First-principles data

At the hybrid DFT (HSE06) level, Sn₅Se₇ in C2/m shows a formation energy of -0.37 eV per atom.